Computed values

* indium zinc oxide (amorphous, 2 In per 1 Zn), O atom (bonded to 3 In and 1 Zn; 3.38 Å from the defect) at interstitial H (charge +1; as a hydroxyl; nearest metals Zn at 2.5 Å, In at 2.6 Å, In at 2.7 Å, In at 3.1 Å and Zn at 3.1 Å): r²SCAN (remark: not checked against measurements; a learned potential made the glass; includes a lasting rearrangement of the glass; without the cell's charged background, about 0.2 eV higher per unit of positive charge; with the core hole its sign may differ) initial-state O 1s binding-energy shift (relative to its element's mean in the defect-free film) -0.15 eV, initial-state O 1s binding-energy shift (relative to the same atom without the defect) 0.05 eV
* amorphous InGaZnO_x (In/Ga/Zn molar ratio 2/3/1), O atom (bonded to 3 In and 1 Ga; 2.59 Å from the defect) at interstitial H (charge -1; as H on metal; nearest metals Ga at 1.9 Å, Ga at 2.0 Å, In at 2.0 Å, Zn at 2.6 Å and In at 3.3 Å): r²SCAN (remark: not checked against measurements; a learned potential made the glass; usually not the lowest form at this charge; without the cell's charged background, about 0.2 eV higher per unit of positive charge; with the core hole its sign may differ) initial-state O 1s binding-energy shift (relative to its element's mean in the defect-free film) -0.13 eV, initial-state O 1s binding-energy shift (relative to the same atom without the defect) -0.03 eV
* amorphous InGaZnO_x (In/Ga/Zn molar ratio 2/1/3), O atom (bonded to 2 In, 1 Ga and 1 Zn; 2.72 Å from the defect) at an O vacancy holding one H (charge -1; as H on metal; the missing O was bonded to 2 In and 2 Zn; nearest metals In at 2.2 Å, In at 2.3 Å, Zn at 2.4 Å, Ga at 2.9 Å and Zn at 3.0 Å): r²SCAN (remark: not checked against measurements; a learned potential made the glass; it may ionize in a larger cell; metals trap two of the electrons, and in HSE06 such forms are almost never as stable as charge +1; without the cell's charged background, about 0.2 eV higher per unit of positive charge; with the core hole its sign may differ) initial-state O 1s binding-energy shift (relative to its element's mean in the defect-free film) 0.11 eV, initial-state O 1s binding-energy shift (relative to the same atom without the defect) 0.03 eV
* amorphous In-Ga oxide (In:Ga = 2:1), O atom (bonded to 2 In and 1 Ga; 2.65 Å from the defect) at interstitial H (charge -1; as H on metal; nearest metals In at 1.9 Å, In at 1.9 Å, Ga at 2.3 Å, In at 3.2 Å and Ga at 3.3 Å): r²SCAN (remark: not checked against measurements; a learned potential made the glass; usually not the lowest form at this charge; without the cell's charged background, about 0.2 eV higher per unit of positive charge; with the core hole its sign may differ) initial-state O 1s binding-energy shift (relative to its element's mean in the defect-free film) -0.46 eV, initial-state O 1s binding-energy shift (relative to the same atom without the defect) 0.01 eV
* amorphous In-Ga oxide (In:Ga = 3:1), O atom (bonded to 2 In and 1 Ga; to 2 In and 2 Ga without the defect; 3.22 Å from the defect) at an O vacancy (charge +2; the missing O was bonded to 3 In; nearest metals In at 2.2 Å, In at 2.3 Å, In at 2.4 Å, Ga at 3.6 Å and Ga at 3.8 Å): r²SCAN (remark: not checked against measurements; a learned potential made the glass; includes a lasting rearrangement of the glass; without the cell's charged background, about 0.2 eV higher per unit of positive charge; with the core hole its sign may differ) initial-state O 1s binding-energy shift (relative to its element's mean in the defect-free film) 0.82 eV, initial-state O 1s binding-energy shift (relative to the same atom without the defect) 0.28 eV
* amorphous InGaZnO_x (In/Ga/Zn molar ratio 5/1/3), O atom (bonded to 1 In, 2 Ga and 1 Zn; 3.33 Å from the defect) at interstitial H (charge -1; as H on metal; nearest metals Zn at 1.7 Å, Zn at 1.9 Å, In at 2.3 Å, Ga at 2.4 Å and Zn at 3.1 Å): r²SCAN (remark: not checked against measurements; a learned potential made the glass; usually not the lowest form at this charge; without the cell's charged background, about 0.2 eV higher per unit of positive charge; with the core hole its sign may differ) initial-state O 1s binding-energy shift (relative to its element's mean in the defect-free film) 0.02 eV, initial-state O 1s binding-energy shift (relative to the same atom without the defect) 0.54 eV
* gallium zinc oxide (amorphous, 2 Ga per 1 Zn), O atom (bonded to 1 Ga and 3 Zn; 3.05 Å from the defect) at interstitial H (charge +1; as a hydroxyl; nearest metals Ga at 2.3 Å, Zn at 2.6 Å, Zn at 2.6 Å, Ga at 3.0 Å and Zn at 3.3 Å): r²SCAN (remark: not checked against measurements; a learned potential made the glass; without the cell's charged background, about 0.2 eV higher per unit of positive charge; with the core hole its sign may differ) initial-state O 1s binding-energy shift (relative to its element's mean in the defect-free film) 0.29 eV, initial-state O 1s binding-energy shift (relative to the same atom without the defect) -0.05 eV
* amorphous In-Ga-Zn oxide (In:Ga:Zn = 3:2:1), O atom (bonded to 1 In, 1 Ga and 2 Zn; 3.97 Å from the defect) at interstitial H (charge +1; as a hydroxyl; nearest metals Ga at 2.2 Å, Ga at 2.4 Å, Zn at 2.5 Å, In at 3.0 Å and In at 3.0 Å): r²SCAN (remark: not checked against measurements; a learned potential made the glass; without the cell's charged background, about 0.2 eV higher per unit of positive charge; with the core hole its sign may differ) initial-state O 1s binding-energy shift (relative to its element's mean in the defect-free film) 0.27 eV, initial-state O 1s binding-energy shift (relative to the same atom without the defect) 0.04 eV
* amorphous InGaZnO_x (In/Ga/Zn molar ratio 2/1/1), O atom (bonded to 1 In, 1 Ga and 1 Zn; 3.71 Å from the defect) at an O vacancy holding two H (charge +2; as one H on metal and a hydroxyl; the missing O was bonded to 1 In, 2 Ga and 1 Zn; nearest metals Ga at 1.7 Å, Zn at 2.0 Å, In at 2.2 Å, Ga at 2.9 Å and In at 3.8 Å): r²SCAN (remark: not checked against measurements; a learned potential made the glass; without the cell's charged background, about 0.2 eV higher per unit of positive charge; with the core hole its sign may differ) initial-state O 1s binding-energy shift (relative to its element's mean in the defect-free film) -0.08 eV, initial-state O 1s binding-energy shift (relative to the same atom without the defect) 0.13 eV
* indium zinc oxide (amorphous, 1 In per 2 Zn), O atom (bonded to 2 In and 2 Zn; 3.95 Å from the defect) at an O vacancy holding one H (charge +1; as H on metal; the missing O was bonded to 3 In and 2 Zn; nearest metals Zn at 1.9 Å, In at 2.1 Å, In at 2.5 Å, In at 2.7 Å and Zn at 2.7 Å): r²SCAN (remark: not checked against measurements; a learned potential made the glass; without the cell's charged background, about 0.2 eV higher per unit of positive charge; with the core hole its sign may differ) initial-state O 1s binding-energy shift (relative to its element's mean in the defect-free film) 0.01 eV, initial-state O 1s binding-energy shift (relative to the same atom without the defect) -0.06 eV
* indium zinc oxide (amorphous, 5 In per 1 Zn), O atom (bonded to 2 In and 1 Zn; 3.44 Å from the defect) at interstitial H (charge -1; as a hydroxyl; nearest metals Zn at 2.2 Å, In at 2.4 Å, In at 2.5 Å, In at 2.7 Å and In at 3.1 Å): r²SCAN (remark: not checked against measurements; a learned potential made the glass; the structure isn't a minimum in HSE06; it may ionize in a larger cell; metals trap two of the electrons, and in HSE06 such forms are almost never as stable as charge +1; includes a lasting rearrangement of the glass; without the cell's charged background, about 0.2 eV higher per unit of positive charge; with the core hole its sign may differ) initial-state O 1s binding-energy shift (relative to its element's mean in the defect-free film) -0.44 eV, initial-state O 1s binding-energy shift (relative to the same atom without the defect) 0.28 eV
* amorphous form of Ga2O3, O atom (bonded to 3 Ga; 3.15 Å from the defect) at an O vacancy holding two H (charge +2; as one H on metal and a hydroxyl; the missing O was bonded to 3 Ga; nearest metals Ga at 1.8 Å, Ga at 1.8 Å, Ga at 2.3 Å, Ga at 2.9 Å and Ga at 3.3 Å): r²SCAN (remark: not checked against measurements; a learned potential made the glass; without the cell's charged background, about 0.2 eV higher per unit of positive charge; with the core hole its sign may differ) initial-state O 1s binding-energy shift (relative to its element's mean in the defect-free film) -0.19 eV, initial-state O 1s binding-energy shift (relative to the same atom without the defect) -0.23 eV
* amorphous In-Ga-Zn oxide (In:Ga:Zn = 1:3:6), O atom (bonded to 1 In, 1 Ga and 2 Zn; 2.90 Å from the defect) at an O vacancy holding two H (charge 0; as two H on metals; the missing O was bonded to 1 Ga and 3 Zn; nearest metals Ga at 1.6 Å, Zn at 2.1 Å, Zn at 2.2 Å, Zn at 2.7 Å and Zn at 3.4 Å): r²SCAN (remark: not checked against measurements; a learned potential made the glass; with the core hole its sign may differ) initial-state O 1s binding-energy shift (relative to its element's mean in the defect-free film) 0.10 eV, initial-state O 1s binding-energy shift (relative to the same atom without the defect) 0.01 eV
* amorphous InGaZnO_x (In/Ga/Zn molar ratio 5/1/6), O atom (bonded to 1 In and 3 Zn; 3.00 Å from the defect) at an O vacancy (charge 0; the missing O was bonded to 4 Zn; nearest metals Zn at 1.5 Å, Zn at 1.6 Å, Zn at 1.7 Å, Zn at 2.9 Å and Zn at 3.2 Å): r²SCAN (remark: not checked against measurements; a learned potential made the glass; with the core hole its sign may differ) initial-state O 1s binding-energy shift (relative to its element's mean in the defect-free film) 0.03 eV, initial-state O 1s binding-energy shift (relative to the same atom without the defect) 0.17 eV
* amorphous InGaZnO_x (In/Ga/Zn molar ratio 3/1/2), O atom (neighbours Zn at 1.87 Å (which has 4 O), Zn at 1.93 Å (4 O), Zn at 1.93 Å (4 O), In at 2.29 Å (4 O); 2.53 Å from the defect) at an O vacancy with one H 2.8 Å away (charge -1; as H on metal; the missing O was bonded to 1 In, 1 Ga and 2 Zn; the metals nearest to the vacant site are Ga at 1.5 Å, In at 1.8 Å, Zn at 2.7 Å, Zn at 2.9 Å and Zn at 3.0 Å): r²SCAN (remark: not checked against measurements; a learned potential made the glass; it may ionize in a larger cell; metals trap two of the electrons, and in HSE06 such forms are almost never as stable as charge +1; without the cell's charged background, about 0.2 eV higher per unit of positive charge; with the core hole its sign may differ) initial-state O 1s binding-energy shift (relative to its element's mean in the defect-free film) -0.44 eV, initial-state O 1s binding-energy shift (relative to the same atom without the defect) -0.74 eV
* amorphous InGaZnO_x (In/Ga/Zn molar ratio 1/4/1), O atom (bonded to 1 In and 2 Ga; 2.98 Å from the defect) at an O vacancy holding one H (charge +1; as H on metal; the missing O was bonded to 1 In, 1 Ga and 1 Zn; nearest metals Ga at 1.9 Å, In at 2.2 Å, Zn at 2.2 Å, Ga at 3.4 Å and Ga at 3.6 Å): r²SCAN (remark: not checked against measurements; a learned potential made the glass; without the cell's charged background, about 0.2 eV higher per unit of positive charge; with the core hole its sign may differ) initial-state O 1s binding-energy shift (relative to its element's mean in the defect-free film) -0.06 eV, initial-state O 1s binding-energy shift (relative to the same atom without the defect) 0.10 eV
* gallium zinc oxide (amorphous, 1 Ga per 5 Zn), O atom (bonded to 3 Zn; to 1 Ga and 3 Zn without the defect; 1.56 Å from the defect) at interstitial H (charge +1; as a hydroxyl; nearest metals Zn at 2.4 Å, Zn at 2.5 Å, Zn at 2.5 Å, Zn at 2.6 Å and Zn at 2.8 Å): r²SCAN (remark: not checked against measurements; a learned potential made the glass; includes a lasting rearrangement of the glass; without the cell's charged background, about 0.2 eV higher per unit of positive charge; with the core hole its sign may differ) initial-state O 1s binding-energy shift (relative to its element's mean in the defect-free film) -0.41 eV, initial-state O 1s binding-energy shift (relative to the same atom without the defect) -0.03 eV
* gallium zinc oxide (amorphous, 1 Ga per 1 Zn), O atom (bonded to 3 Ga; 3.65 Å from the defect) at interstitial H (charge -1; as H on metal; nearest metals Zn at 1.7 Å, Zn at 1.7 Å, Zn at 3.2 Å, Ga at 3.3 Å and Ga at 3.3 Å): r²SCAN (remark: not checked against measurements; a learned potential made the glass; usually not the lowest form at this charge; without the cell's charged background, about 0.2 eV higher per unit of positive charge; with the core hole its sign may differ) initial-state O 1s binding-energy shift (relative to its element's mean in the defect-free film) 0.42 eV, initial-state O 1s binding-energy shift (relative to the same atom without the defect) 0.03 eV
* gallium zinc oxide (amorphous, 5 Ga per 1 Zn), O atom (bonded to 3 Ga and 1 Zn; to 2 Ga and 1 Zn without the defect; 2.42 Å from the defect) at an O vacancy holding one H (charge -1; as H on metal; the missing O was bonded to 2 Ga and 1 Zn; nearest metals Ga at 1.6 Å, Ga at 1.6 Å, Zn at 2.3 Å, Ga at 2.9 Å and Ga at 3.1 Å): r²SCAN (remark: not checked against measurements; a learned potential made the glass; metals trap two of the electrons; without the cell's charged background, about 0.2 eV higher per unit of positive charge; with the core hole its sign may differ) initial-state O 1s binding-energy shift (relative to its element's mean in the defect-free film) -0.56 eV, initial-state O 1s binding-energy shift (relative to the same atom without the defect) -0.34 eV
* amorphous InGaZnO_x (In/Ga/Zn molar ratio 1/1/4), O atom (bonded to 2 In, 1 Ga and 1 Zn; 3.40 Å from the defect) at interstitial H (charge +1; as a hydroxyl; nearest metals Zn at 2.4 Å, In at 2.5 Å, Zn at 2.5 Å, In at 2.6 Å and Zn at 2.7 Å): r²SCAN (remark: not checked against measurements; a learned potential made the glass; includes a lasting rearrangement of the glass; without the cell's charged background, about 0.2 eV higher per unit of positive charge; with the core hole its sign may differ) initial-state O 1s binding-energy shift (relative to its element's mean in the defect-free film) 0.21 eV, initial-state O 1s binding-energy shift (relative to the same atom without the defect) 0.20 eV
* gallium zinc oxide (amorphous, 1 Ga per 2 Zn), O atom (bonded to 1 Ga and 2 Zn; 2.69 Å from the defect) at interstitial H (charge -1; as H on metal; nearest metals Zn at 1.6 Å, Zn at 1.6 Å, Ga at 3.0 Å, Zn at 3.5 Å and Zn at 3.6 Å): r²SCAN (remark: not checked against measurements; a learned potential made the glass; usually not the lowest form at this charge; includes a lasting rearrangement of the glass; without the cell's charged background, about 0.2 eV higher per unit of positive charge; with the core hole its sign may differ) initial-state O 1s binding-energy shift (relative to its element's mean in the defect-free film) -0.30 eV, initial-state O 1s binding-energy shift (relative to the same atom without the defect) 0.12 eV
* indium gallium oxide (amorphous, 1 In per 2 Ga), O atom (bonded to 1 In and 2 Ga; to 2 In and 2 Ga without the defect; 1.75 Å from the defect) at interstitial H (charge -1; as a hydroxyl; nearest metals Ga at 2.3 Å, Ga at 2.5 Å, Ga at 2.5 Å, Ga at 2.6 Å and In at 3.0 Å): r²SCAN (remark: not checked against measurements; a learned potential made the glass; metals trap two of the electrons, and in HSE06 such forms are almost never as stable as charge +1; includes a lasting rearrangement of the glass; without the cell's charged background, about 0.2 eV higher per unit of positive charge; with the core hole its sign may differ) initial-state O 1s binding-energy shift (relative to its element's mean in the defect-free film) 0.65 eV, initial-state O 1s binding-energy shift (relative to the same atom without the defect) 0.55 eV
* amorphous form of In2O3, O atom (bonded to 3 In; 3.70 Å from the defect) at interstitial H (charge -1; as a hydroxyl; nearest metals In at 2.5 Å, In at 2.7 Å, In at 2.9 Å, In at 2.9 Å and In at 3.1 Å): r²SCAN (remark: not checked against measurements; a learned potential made the glass; the structure isn't a minimum in HSE06; it may ionize in a larger cell; metals trap two of the electrons, and in HSE06 such forms are almost never as stable as charge +1; without the cell's charged background, about 0.2 eV higher per unit of positive charge; with the core hole its sign may differ) initial-state O 1s binding-energy shift (relative to its element's mean in the defect-free film) -0.55 eV, initial-state O 1s binding-energy shift (relative to the same atom without the defect) -0.09 eV
* amorphous InGaZnO_x (In/Ga/Zn molar ratio 3/1/1), O atom (bonded to 2 In, 1 Ga and 1 Zn; 3.48 Å from the defect) at an O vacancy (charge 0; the missing O was bonded to 1 In and 2 Ga; nearest metals In at 1.4 Å, Ga at 1.8 Å, Ga at 2.3 Å, In at 3.5 Å and In at 3.5 Å): r²SCAN (remark: not checked against measurements; a learned potential made the glass; it may ionize in a larger cell; with the core hole its sign may differ) initial-state O 1s binding-energy shift (relative to its element's mean in the defect-free film) -0.23 eV, initial-state O 1s binding-energy shift (relative to the same atom without the defect) 0.09 eV